Computed values

Q: What does r2SCAN meta-GGA give for tetragonal MnCo$_2$ (I4/mmm)?
A: The absolute value of eQV_zz/h at the cobalt nucleus is 12.3 MHz and the highest Co NQR frequency is 2.63 MHz.

Task: estimate the r2SCAN meta-GGA result for monoclinic Ag$_2$MoI$_4$O$_{14}$ (C2/c).
Answer: energy above hull (E$_{hull}$) 0.0 meV per atom, E$_{coh}$ per atom 3.30 eV/atom, density 5.59 g/cm^3 and E$_{form}$ (SOC) -0.613 eV/atom